We ran PET-OMAD-S (machine-learned potential) on AuCuSnTe3 (space group P21/m, monoclinic) (remark: without LO-TO splitting) and found that its highest-frequency Γ mode without LO–TO splitting is 219 1/cm.

When CrPt12Zn3 (space group P4/mmm, tetragonal) (-0.5% (001) biaxial strain) is calculated with r2SCAN, the volume is 15 Å³ per atom.

We ran WC on MnAl (space group Pm-3m, cubic) (under uniaxial strain of -0.75% in the [111] direction) and found that its volume is 12 Å³ per atom.

When MgBe4SSe4 (space group R3m, rhombohedral) is calculated with GW (G0W0 from r2SCAN), the calculated smallest direct gap is 4.407 eV.

We ran HSE06 on Cs2SrSe2O8 (space group R-3m, rhombohedral) and found that its lattice constant a is 5.931 Å, its lattice constant c is 23.44 Å, its ρ is 4.460 g/cm3 and its average nearest-neighbor distance is 1.906 Å.

When Al4CO4 (space group Cmc21, orthorhombic) (+2% biaxial strain in (001), no Poisson relaxation) is calculated with HSE06 (remark: doubtful), the directionally averaged hole effective mass (harmonic mean) is 7.497 m0.

When Rb3RhO4 (space group I4/mmm, tetragonal) (under uniaxial strain of -2% in the [100] direction) is calculated with r2SCAN, the total magnetic moment per atom is 0.2 μ_B/atom.

We ran PBEsol on Sr2Zn3Al5 (space group P-4m2, tetragonal) (-3% (110) biaxial strain) and found that its volume is 20 Å³ per atom.

We ran PBEsol on CaLaPt2Ni6B2 (space group P6/mmm, hexagonal) (-1% (0001) biaxial strain) and found that its power reflection coefficient at 589 nm is 56.15 %, its index of refraction at 589 nm is 3.339, its extinction coefficient k at 589 nm is 3.411, its index of refraction at 193 nm is 1.377 and its extinction coefficient k at 193 nm is 1.804.

When C12H4Br4O2 (space group P21/c) (at 4 GPa) is calculated with r2SCAN+D3(BJ) (remark: without LO-TO splitting), the highest-frequency Γ mode without LO–TO splitting is 3236 1/cm.

We ran r2SCAN on LuNi6Se8 (space group Fm-3m) and found that its formation energy from the elements is -0.4 eV/atom.

When MgWMn2B4 (space group Pmmm) is calculated with PBEsol, the N(E) within ~0.2 eV of E_F is 0.520 states/eV per atom, the Voigt–Reuss–Hill shear modulus is 139.6 GPa, the Hill-averaged Young's modulus is 339.9 GPa, the VRH Poisson's ratio is 0.217, the polycrystalline longitudinal elastic wave velocity v_l is 7.013 km/s and the polycrystalline shear wave velocity is 4.215 km/s.

We ran HSE06 on CrAuTe4 (space group P2/m, monoclinic) (remark: doubtful: it includes the strain energy of another functional's geometry) and found that its formation energy from the elements is -0.2 eV/atom.

We ran r2SCAN on MgAu2Ga (space group Fm-3m, cubic) (+1.6% (001) biaxial strain) (remark: doubtful: the k-mesh, or the interpolation on it, may be too coarse) and found that its strain energy is -1.197 meV per atom and its mean in-plane stress σ_∥ (positive = tensile) is -0.338 GPa.

When PtMoSe4 (space group C2/m, monoclinic) is calculated with GFN1-xTB (tight binding) (remark: doubtful: it relaxed to a cell whose proportions differ from the given one's by over 8%), the minimum optical phonon frequency ω_min at the Γ point (imaginary modes negative) is -103.2 1/cm.

When Mo5Ru3Ni2 (space group Cm, monoclinic) is calculated with PBEsol, the N(E) within ~0.2 eV of E_F is 0.951 states/eV per atom.

When BaAl2Ga2O7 (space group P63/m) (at 3 GPa) is calculated with HSE06, the calculated band gap is 5.9 eV.

When PtTe2 (space group P63mc, hexagonal) is calculated with LDA, the N(E) within ~0.2 eV of E_F is 0.355 states/eV per atom.

When SiO2 (space group Ia-3d, cubic) (+1.5% biaxial strain in (111), no Poisson relaxation) is calculated with PBEsol, the strain energy is 4.919 meV per atom and the mean in-plane stress σ_∥ (positive = tensile) is 2.986 GPa.

We ran r2SCAN on CrGa3 (space group I4/mmm, tetragonal) (remark: not the ground state) and found that its N(E) within ~0.2 eV of E_F is 0.332 states/eV per atom, its spin polarisation near the Fermi level is 1.09 % and its maximum local spin moment is 2.954 Bohr magnetons.

We ran r2SCAN on LaNi2SiN (space group Cmcm, orthorhombic) and found that its N(E) within ~0.2 eV of E_F is 0.515 states/eV per atom.

We ran HSE06 on CsKSe (space group P4/nmm, tetragonal) and found that its calculated smallest direct gap is 2.896 eV, its directionally averaged hole effective mass (harmonic mean) is 1.715 m0 and its median energy of optical transitions is 6.327 eV.

We ran r2SCAN on PbSnSTe (space group R3m, rhombohedral) and found that its directionally averaged hole effective mass (harmonic mean) is 0.087 m0.

We ran WC on NiAuCu3In (space group P-6m2, hexagonal) (remark: doubtful: it includes the strain energy of another functional's geometry) and found that its formation energy from the elements is 0.1 eV/atom.

We ran HSE06 on A-type Y2O3 (space group P-3m1) (-3% uniaxial strain along [11-20]) and found that its calculated smallest direct gap is 6.039 eV, its directionally averaged hole effective mass (harmonic mean) is 0.903 m0, its strain energy is 2.812 meV per atom and its longitudinal stress in uniaxial tension (+) or compression (−) is -2.107 GPa. In experiments on unstrained Y2O3 (Ia-3), the band gap is 5.5 eV.

When CBrAs (space group R3m, rhombohedral) is calculated with HSE06+BSE, the binding energy of the lowest zero-momentum exciton is 2.676 eV and the lowest dipole-allowed exciton energy is 3.302 eV.

We ran r2SCAN on LiFe2B2 (space group I4/mmm, tetragonal) and found that its bulk modulus B_0 is 161 GPa.

When CoAlGe (space group P4/nmm, tetragonal) is calculated with PBEsol, the calculated band gap is 0.0 eV.

When PbZn3SSe3 (space group Pmm2, orthorhombic) (under uniaxial strain of +0.5% in the [010] direction) is calculated with GLLB-SC (remark: doubtful), the directionally averaged hole effective mass (harmonic mean) is 0.743 m0.

We ran r2SCAN on Cu4PtAl5 (space group P4/mmm, tetragonal) and found that its N(E) within ~0.2 eV of E_F is 0.231 states/eV per atom.

We ran r2SCAN+D3(BJ) on GeH3Br (space group Cmc21) (remark: without LO-TO splitting) and found that its highest-frequency Γ mode without LO–TO splitting is 2220 1/cm.

We ran MACE-MPA-0 (machine-learned potential) on LaAl4ScO9 (space group Cm, monoclinic) and found that its minimum optical phonon frequency ω_min at the Γ point (imaginary modes negative) is -50.37 1/cm.